r2SCAN + SOC predicts that C14 LuRu2 has a magnetocrystalline anisotropy K of 0.49 MJ/m³ and a MCA energy of 0.079 meV per magnetic atom.

DFT-r2SCAN gives AgSc(SeO4)2 (space group #12) a r.m.s. amplitude of vibration of selenium parallel to the a axis at 298 K of 0.107 Å, a r.m.s. amplitude of vibration of selenium parallel to the b axis at 298 K of 0.084 Å, a u_rms,∥c(Se, 298 K) of 0.111 Å, a r.m.s. amplitude of vibration of oxygen parallel to the a axis at 298 K of 0.144 Å, a r.m.s. amplitude of vibration of oxygen parallel to the b axis at 298 K of 0.132 Å and a u_rms,∥c(O, 298 K) of 0.141 Å.

HSE06 + SOC predicts that hole transport in Ag2MgO4 (space group #88) has a Seebeck coefficient α for a doping density of 1e+18/cm³ at 600 K of 828 μV K⁻¹, a Seebeck coefficient α for a doping density of 1e+19/cm³ at 600 K of 629 μV K⁻¹, a Seebeck coefficient α for a doping density of 1e+20/cm³ at 600 K of 432 μV K⁻¹ and a Seebeck coefficient α for a doping density of 1e+21/cm³ at 600 K of 243 μV K⁻¹.

r2SCAN with HSE06's shift predicts that non-crystalline Ge-Te-As-P (30 at.% Te, 27 at.% As and 7 at.% P, balance Ge) (remark: a learned potential made the glass; this method failed a lab check: Tauc gap, between like materials) has a calculated Tauc bandgap Eg of 0.451 eV.

HSE06 + SOC predicts that electrons in BaAl2Te4 (space group Cccm) has a peak relaxation-time-normalized power factor at 900 K with S at least 100 μV K⁻¹ in absolute value of 11 ×10¹⁰ W/(m K² s).

r2SCAN+rVV10 predicts that Ir-193 Mossbauer data on La6IrCl11 (space group #12) has a nuclear quadrupole splitting of Ir of 15.29 mm/s, a main component Vzz of the EFG tensor at Ir of 99.1 ×10²¹ V/m² and an electric field gradient asymmetry η at the iridium nucleus of 0.07.

HSE06 + SOC gives hole transport in Sb2O(SO4)(TeO3) (space group #2) a peak relaxation-time-normalized power factor at 300 K of 9.3 ×10¹⁰ W/(m K² s), a peak relaxation-time-normalized power factor at 600 K of 17 ×10¹⁰ W/(m K² s) and a peak relaxation-time-normalized power factor at 900 K of 21 ×10¹⁰ W/(m K² s).

r2SCAN+rVV10 with HSE06 band edges predicts that a F-43m AlAs(110)/I4/mmm Bi2O2Se(103) heterostructure has an electron barrier from Bi2O2Se into AlAs of 1.75 eV.

HSE06 + SOC gives hole transport in BaHfOS2 (space group #123) a Seebeck coefficient α for a doping density of 1e+20/cm³ at 900 K of 355 μV K⁻¹ and a Seebeck coefficient α for a doping density of 1e+21/cm³ at 900 K of 194 μV K⁻¹.

DFT-r2SCAN gives LiPb(CO3)2 (space group #148) an E_above_hull of 49 meV atom⁻¹, an E_coh of 5.18 eV/atom, a density of 5.04 g cm⁻³ and a formation energy with SOC of -1.479 eV/atom.

DFT-r2SCAN predicts that Pt3Cu2Au (space group P-3m1) has an Au quadrupolar coupling constant CQ (absolute value) of 33.3 MHz and a highest pure quadrupole resonance frequency of gold of 16.7 MHz.

r2SCAN+rVV10 shifted to the HSE06 gap predicts that Rb2MnSeS2 (space group #12) has a direct absorption coefficient at 589 nm of 5.5 per μm and an ideal solar cell efficiency for a 0.5 μm thick absorber with direct absorption only of 28.4 %.

DFT-r2SCAN predicts that Y3Mg3IrPdCu (space group P-6) has a main component Vzz of the EFG tensor at Ir of 23.7 ×10²¹ V/m², an electric field gradient asymmetry η at the iridium nucleus of 0.00, an Ir quadrupolar coupling constant CQ (absolute value) of 469 MHz and a highest pure quadrupole resonance frequency of iridium of 234 MHz.

r2SCAN+rVV10 with HSE06 band edges predicts that a Fm-3m BaS(100)/P4/nmm BiOF(001) heterostructure (remark: this method missed its lab check) has an electron barrier from BiOF into BaS of 1.05 eV.

DFT-HSE06 gives interstitial H next to interstitial O in monoclinic ZrO2 (space group P21/c) a metastable transition level ε(3+/2+) measured from the VBM of 0.92 eV, a metastable transition level ε(3+/2+) measured down from the CBM of 4.36 eV, a metastable transition level ε(2+/1+) measured from the VBM of 0.72 eV, a metastable transition level ε(2+/1+) measured down from the CBM of 4.57 eV, a metastable transition level ε(1+/0) measured from the VBM of 2.63 eV and a metastable transition level ε(1+/0) measured down from the CBM of 2.66 eV.

DFT-r2SCAN predicts that BaPtIO6 (space group #149) has a formation energy per atom of -1.07 eV/atom.